Computed values

rhombohedral Al4 Co1 Ru1 [R-3m, #166], (11-20) face, 8.1 Å film by DFT-PBE => work function 4.42 eV
CrWMo2O12 [P1] by DFT-HSE06 => calculated band gap 2.29 eV
orthorhombic C4 Ru1 Sc3 [Immm, #71], (100) face, 8.2 Å film by DFT-PBEsol => work function 3.62 eV
Br1 C2 I1 Y2, ultrathin sheet by DFT-PBE (remark: doubtful) => work function 4.57 eV
orthorhombic Ir1 Si1 Ta1 [Pnma, #62], substitutional ruthenium on the iridium site (Ru_{Ir}), 1 in 8 by PET-OMat-S (machine-learned potential) => substitution energy 0.40 eV
Mn2OS [R-3m], neutral Mn vacancy, 28-atom cell, from the pure elements by DFT (LDA) (remark: not the ground state; doubtful: it includes the strain energy of another functional's geometry) => defect formation energy -0.71 eV
CaAu2Cd [Fm-3m] by DFT-r2SCAN => lattice constant a 6.966 Å, density 10.74 g/cm³, mean distance to the nearest neighbour 3.016 Å, shortest distance between two atoms 3.016 Å
TiZrO4 [P-421m], (100) surface, 4.8 Å film by DFT-PBE => ionization potential 7.69 eV
Ge3 Pb1 Se8 Sn4, ultrathin sheet by HSEsol (remark: doubtful) => ionization potential 4.93 eV
TiSiO4 [Cmmm], (010) surface, 9.5 Å film by DFT-r2SCAN => electron affinity 6.83 eV
orthorhombic Nb3 Ta3 W2 [Pmmm, #47] by PET-OMat-S (machine-learned potential) => shear modulus (Hill average) 32.26 GPa, Young's modulus (Hill average) 91.89 GPa, highest zone-centre vibration of the computed cell 214.8 cm⁻¹, energy of mixing from Ta3W5 and Ta3Nb5 in the Pmmm structure 21.90 meV/atom, Poisson's ratio (Hill average) 0.424, longitudinal speed of sound in a polycrystal 4.188 km/s
trigonal Cd5 Hg1 S2 Se4 [P3m1, #156] by PET-MAD-S 1.6 (machine-learned potential) => bulk modulus 51 GPa
orthorhombic O5 Ta2 [Pbam, #55], substitutional molybdenum on the tantalum site (Mo_{Ta}), 1 in 8 by DFT-PBEsol => net spin moment of the cell 1 μB, largest spin moment on one atom 0.639 μB
S2 Sn1, neutral sulfur-on-tin antisite (S_{Sn}) in a sheet, 36-atom cell by PBEsol+D3(BJ) => electron affinity 5.26 eV
MnRuAs [P-62m] by SevenNet-l3i5 (machine-learned potential) => energy of formation -0.23 eV per atom
wurtzite MgTe, substitutional antimony on the tellurium site (Sb_{Te}), 1 in 18 by DFT-PBEsol => substitution energy 2.41 eV